{"compound": "RbCu2TaTe4", "space_group": "Ama2, #40", "method": "r²SCAN+rVV10 and r²SCAN", "strongest infrared line [cm-1]": 228, "strongest infrared line's intensity [km/mol]": 61.7, "total infrared intensity [km/mol]": 290, "highest polar longitudinal frequency [cm-1]": 233}
{"compound": "YbCdSn", "space_group": "P-62m", "method": "r2SCAN", "rms displacement along one axis at 298 K (Yb) [Å]": 0.106, "rms displacement along one axis at 298 K (Cd) [Å]": 0.118, "rms displacement along one axis at 298 K (Sn) [Å]": 0.099}
{"compound": "CdVO3", "space_group": "Pnma, #62", "system": "calculated at 300 K", "method": "r²SCAN+U", "cubic forces at classical thermal displacements percent of harmonic": 16, "four phonon percent of heat carrying phonons scattering": 10, "tunnelling percent of conductivity": 7}
{"compound": "Nb5Pd4P4", "space_group": "I4/m, #87", "method": "r2SCAN", "rms displacement along one axis at 298 K (Nb) [Å]": 0.068, "rms displacement along one axis at 298 K (Pd) [Å]": 0.073, "rms displacement along one axis at 298 K (P) [Å]": 0.068}
{"compound": "lead perrhenate", "space_group": "P31m, #157", "method": "r2SCAN", "remark": "signs depend on the cell's orientation", "piezoelectric stress coefficient (e11) [C/m²]": 0.29, "piezoelectric stress coefficient (e15) [C/m²]": -0.24, "piezoelectric stress coefficient (e31) [C/m²]": -0.43, "piezoelectric stress coefficient (e33) [C/m²]": -0.99}
{"compound": "Al5C3N", "space_group": "P63mc", "method": "HSE06 + SOC", "undoped conductivity over relaxation time (a, 900 K) [×10¹⁸ per Ω m s]": 0.0010}
{"compound": "AgSn2TeS3", "space_group": "R-3m, #166", "method": "r²SCAN + SOC", "remark": "The undoped crystal's own electrons and holes change the coefficient by 10 μV/K or more up to 10¹⁹ per cm³ at 300 K, up to 10²⁰ at 600 K and up to 10²¹ at 900 K, and the second set's often at heavier doping and lower temperature too. Those values, of which some even have their sign reversed, hang on the gap, and on giving electrons and holes the same relaxation time. r2SCAN usually makes a gap too narrow. HSE06 gives these bands a gap of 0.49 eV", "undoped Seebeck coefficient with scattering by density of states (300 K) [μV/K]": -180, "undoped Seebeck coefficient with scattering by density of states (600 K) [μV/K]": -116, "undoped Seebeck coefficient with scattering by density of states (900 K) [μV/K]": -96}
{"compound": "vanadium(III) bromide", "space_group": "P-1, #2", "method": "r²SCAN+U+rVV10", "highest mode slope [cm-1/GPa]": 1.4, "highest mode Gruneisen parameter": 0.08, "least Gruneisen parameter of modes from 50 cm-1": 0.08, "bulk modulus [GPa]": 17}
{"compound": "Cu(IO3)2", "space_group": "P21/m", "method": "HSE06", "electronic permittivity": 4.21, "refractive index": 2.05, "birefringence": 0.237, "reflectance below the gap": 0.119, "electronic polarisability [Å³ per formula unit]": 15.6, "observed": "Cu(IO3)2 (α, P21): refractive index = 1.88 (single crystal, at 589 nm, least principal value)"}
{"compound": "AuScSnTe3", "space_group": "P21/m", "system": "electrons", "method": "HSE06 + SOC", "highest power factor over relaxation time (300 K) [×10¹⁰ W/(m K² s)]": 14, "highest power factor over relaxation time (600 K) [×10¹⁰ W/(m K² s)]": 35, "highest power factor over relaxation time (900 K) [×10¹⁰ W/(m K² s)]": 49}
{"compound": "Ti6O", "space_group": "P-31m", "method": "r2SCAN", "percent change of axes for 1 percent of volume (a)": 0.34, "percent change of axes for 1 percent of volume (c)": 0.31}
{"compound": "BaLaAuS3", "space_group": "Cmcm, #63", "system": "holes in the valence band", "method": "HSE06 + SOC", "Seebeck coefficient at 300 K (doping 1e+18 per cm³) [μV/K]": 489, "Seebeck coefficient at 300 K (doping 1e+19 per cm³) [μV/K]": 296, "Seebeck coefficient at 300 K (doping 1e+20 per cm³) [μV/K]": 139, "Seebeck coefficient at 300 K (doping 1e+21 per cm³) [μV/K]": 67}
{"compound": "KNd2NbO6", "space_group": "C2/m, #12", "method": "r2SCAN", "highest polar longitudinal frequency [cm-1]": 843}
{"compound": "LaGeS3", "space_group": "P21/c, #14", "method": "r2SCAN", "mean on site force constant (La) [N/m]": 90, "mean on site force constant (Ge) [N/m]": 278, "mean on site force constant (S) [N/m]": 117}
{"compound": "SrBi3CuS6", "space_group": "Pmc21, #26", "system": "calculated at 300 K", "method": "r2SCAN", "lattice thermal conductivity (a) [W/(m K)]": 1.3, "lattice thermal conductivity (b) [W/(m K)]": 0.75, "lattice thermal conductivity (c) [W/(m K)]": 0.57}
{"compound": "SrPtTeO6", "space_group": "P312, #149", "method": "r2SCAN", "strongest infrared line [cm-1]": 505, "strongest infrared line's intensity [km/mol]": 2726, "total infrared intensity [km/mol]": 4562, "highest polar longitudinal frequency [cm-1]": 684}
{"compound": "Mg4ZnO5", "space_group": "C2/m, #12", "method": "r2SCAN", "electronic permittivity": 3.28, "ionic permittivity": 8.50, "refractive index": 1.81, "birefringence": 0.006, "reflectance below the gap": 0.083, "electronic polarisability [Å³ per formula unit]": 9.67}
{"compound": "Ba2AgBi", "space_group": "Fm-3m, #225", "method": "r²SCAN+rVV10", "rms displacement along one axis at 298 K (Ba) [Å]": 0.130, "rms displacement along one axis at 298 K (Ag) [Å]": 0.184, "rms displacement along one axis at 298 K (Bi) [Å]": 0.122}
{"compound": "La2Hf2O5S2", "space_group": "I4/mmm, #139", "system": "free carriers (electrons)", "method": "HSE06 + SOC", "highest power factor over relaxation time (300 K) [×10¹⁰ W/(m K² s)]": 4.9, "highest power factor over relaxation time (600 K) [×10¹⁰ W/(m K² s)]": 9.5, "highest power factor over relaxation time (900 K) [×10¹⁰ W/(m K² s)]": 14}
{"compound": "inverse spinel magnesium orthostannate", "space_group": "Imma, #74", "system": "calculated at 600 K", "method": "r2SCAN", "lattice thermal conductivity [W/(m K)]": 11, "isotopically pure lattice thermal conductivity [W/(m K)]": 11, "lattice thermal conductivity in 100 nm grains [W/(m K)]": 6.7, "lattice thermal diffusivity [mm²/s]": 3.2, "isochoric heat capacity [MJ/(m³ K)]": 3.31, "heat capacity weighted anharmonic linewidth percent of frequency": 2.0}
{"compound": "TbSF", "space_group": "P4/nmm, #129", "method": "r2SCAN", "highest polar longitudinal frequency [cm-1]": 425}
{"compound": "K2CuCl4·2H2O", "space_group": "P42/mnm, #136", "method": "r2SCAN", "remark": "has imaginary modes; without LO-TO splitting", "top optical phonon [cm⁻¹]": 3415}
{"compound": "Y2TeS2", "space_group": "Immm, #71", "method": "r²SCAN+rVV10", "rms displacement at 298 K (Y, a) [Å]": 0.087, "rms displacement at 298 K (Y, b) [Å]": 0.087, "rms displacement at 298 K (Y, c) [Å]": 0.100, "rms displacement at 298 K (Te, a) [Å]": 0.086, "rms displacement at 298 K (Te, b) [Å]": 0.304, "rms displacement at 298 K (Te, c) [Å]": 0.089}
{"compound": "LiFeMoO4Cl", "space_group": "P21/m, #11", "method": "r²SCAN+U", "remark": "without LO-TO splitting", "top optical phonon [cm⁻¹]": 947}
{"compound": "ordered AgGa0.5Al0.5Se2", "space_group": "I-4, #82", "method": "r2SCAN", "Frohlich coupling (hole)": 0.68, "Frohlich coupling (electron)": 0.33}
{"compound": "Ho3Cu3Sb4", "space_group": "I-43d, #220", "system": "calculated at 600 K", "method": "r2SCAN", "lattice thermal conductivity [W/(m K)]": 1.1, "isotopically pure lattice thermal conductivity [W/(m K)]": 1.1, "lattice thermal conductivity in 100 nm grains [W/(m K)]": 0.87, "lattice thermal diffusivity [mm²/s]": 0.57, "isochoric heat capacity [MJ/(m³ K)]": 1.91, "heat capacity weighted anharmonic linewidth percent of frequency": 3.0}
{"compound": "FeOCl-type titanium nitride bromide", "system": "calculated at 600 K", "method": "r²SCAN+rVV10", "lattice thermal conductivity [W/(m K)]": 4.7, "isotopically pure lattice thermal conductivity [W/(m K)]": 4.7, "lattice thermal conductivity in 100 nm grains [W/(m K)]": 3.7, "lattice thermal diffusivity [mm²/s]": 2.2, "isochoric heat capacity [MJ/(m³ K)]": 2.13, "heat capacity weighted anharmonic linewidth percent of frequency": 4.7}
{"compound": "Ba4Zr3S10", "space_group": "I4/mmm", "method": "r²SCAN+rVV10", "highest mode slope [cm-1/GPa]": 8.2, "highest mode Gruneisen parameter": 1.41, "least Gruneisen parameter of modes from 50 cm-1": -0.1, "bulk modulus [GPa]": 70}
{"compound": "Na2SnGe2O6(OH)2", "space_group": "P-1", "system": "holes", "method": "r²SCAN + SOC", "remark": "The holes are so heavy that they may hop rather than move in bands, which the calculation assumes", "Seebeck coefficient at 300 K (doping 1e+18 per cm³) [μV/K]": 750, "Seebeck coefficient at 300 K (doping 1e+19 per cm³) [μV/K]": 552, "Seebeck coefficient at 300 K (doping 1e+20 per cm³) [μV/K]": 353, "Seebeck coefficient at 300 K (doping 1e+21 per cm³) [μV/K]": 146}
{"compound": "monoclinic GaAlO3", "method": "r2SCAN", "highest polar longitudinal frequency [cm-1]": 851}
{"compound": "BaZn2(BO3)2", "space_group": "P212121", "method": "r2SCAN", "rms displacement along one axis at 0 K (Ba) [Å]": 0.041, "rms displacement along one axis at 0 K (Zn) [Å]": 0.045, "rms displacement along one axis at 0 K (B) [Å]": 0.055, "rms displacement along one axis at 0 K (O) [Å]": 0.063}
{"compound": "Hg2As3Br", "space_group": "C2/c, #15", "system": "free carriers (electrons)", "method": "HSE06 + SOC", "highest power factor over relaxation time (with a coefficient of at least 100 microvolt per K, 300 K) [×10¹⁰ W/(m K² s)]": 7.0}